| Formula | Symmetry | Case | Functional | Remark | Substitution energy E_sub [eV] |
|---|---|---|---|---|---|
| triclinic Li4TeO5 | P-1, No. 2 | substitutional nitrogen impurity at the oxygen site (site 5 of 5), substitution level 1/20 | SevenNet-l3i5+D3(BJ) (machine-learned potential) | - | 4.89 |
| cubic Zn4RhY | F-43m, No. 216 | substitutional scandium impurity at the yttrium site, substitution level 1/4 | PET-OMat-S (machine-learned potential) | - | 0.06 |
| HfZr3Se6Te2 | P3m1 | Br substituting for Se (site 2 of 6), 1 in 18 | rVV10 | - | -0.16 |
| hexagonal Zn6TaTi2 | P6/mmm, No. 191 | substitutional silver impurity at the zinc site, substitution level 1/18 | SevenNet-l3i5 (machine-learned potential) | - | 0.64 |
| A15 AuTa3 | - | substitutional hafnium impurity at the tantalum site, substitution level 1/24 | DFT (PBEsol) | - | -0.38 |
| hexagonal ZnPtSr | P63/mmc, No. 194 | substitutional magnesium impurity at the zinc site, substitution level 1/8 | hybrid DFT (HSE06) | doubtful: it includes the strain energy of another functional's geometry | 0.17 |
| chalcopyrite-type CuPN2 | - | substitutional iron impurity at the copper site, substitution level 1/8 | SevenNet-l3i5 (machine-learned potential) | - | 0.57 |
| monoclinic ordered GeS0.125Se0.375Te0.5 | Pm, No. 6 | substitutional bismuth impurity at the tellurium site (site 4 of 4), substitution level 1/8 | OFR2 | doubtful: it includes the strain energy of another functional's geometry | 1.03 |
| monoclinic VLaO4 | P21/c, No. 14 | substitutional tantalum impurity at the vanadium site, substitution level 1/4 | DFT (PBEsol) | doubtful: two programs disagree under PBEsol | -0.53 |
| Hf2CSb | R-3m | P substituting for C, 1 in 7 | DFT (r2SCAN) | - | -0.12 |
| Sc6Al2O | Fm-3m | N substituting for O, 1 in 4 | DFT (r2SCAN) | - | 1.98 |
| Ti2MoC2Si | P63mc | Zr substituting for Ti (3-fold site), 1 in 16 | hybrid DFT (HSE06) | - | 0.42 |
| orthorhombic HfCaO3 | Cmcm, No. 63 | substitutional sodium impurity at the calcium site (4-fold site), substitution level 1/8 | DFT (r2SCAN) | - | 5.05 |
| triclinic ordered Pb4SnS2.5Se2.5 | P-1, No. 2 | substitutional antimony impurity at the tin site, substitution level 1/4 | DFT (LDA) | doubtful: it includes the strain energy of another functional's geometry | 0.92 |
| tetragonal Ni2HfSi2 | I4/mmm, No. 139 | substitutional magnesium impurity at the hafnium site, substitution level 1/5 | DFT (PBEsol) | - | 2.15 |
| HfTi5AlC3 | R3m | Nb substituting for Hf, 1 in 4 | PET-OMat-S (machine-learned potential) | - | 0.10 |
| cubic CdSe | Fm-3m, No. 225 | substitutional antimony impurity at the selenium site, substitution level 1/27 | PBEsol+D3(BJ) | doubtful: it includes the strain energy of another functional's geometry | 1.92 |
| orthorhombic CuNi5Ge2 | Pbam, No. 55 | substitutional aluminum impurity at the germanium site, substitution level 1/8 | SOGGA11 | doubtful: it includes the strain energy of another functional's geometry | -0.73 |
| 6H-SiC | P63mc, No. 186 | substitutional tin impurity at the carbon site (site 3 of 3), substitution level 1/24 | DFT (PBEsol) | doubtful: the cell, or its vacuum, may be too small for this result | 7.92 |
| hexagonal VCaB4 | P6/mmm, No. 191 | substitutional titanium impurity at the vanadium site, substitution level 1/4 | TPSS | doubtful: it includes the strain energy of another functional's geometry | -0.78 |
| Ga3Al2P2As3 | Cm | Pb substituting for Al (site 2 of 2), 1 in 6 | r2SCAN+rVV10 | - | 2.57 |
| hexagonal AlTiLa3S7 | P63, No. 173 | substitutional silicon impurity at the aluminum site, substitution level 1/4 | WC | doubtful: it includes the strain energy of another functional's geometry | 1.43 |
| tetragonal V5Se4 | I4/m, No. 87 | substitutional zirconium impurity at the vanadium site (12-fold site), substitution level 1/15 | MACE-MPA-0 (machine-learned potential) | - | 0.27 |
| La5Ir2O12 | C2/m | Ru substituting for Ir, 1 in 4 | r2SCAN+rVV10 | doubtful: it includes the strain energy of another functional's geometry | -1.39 |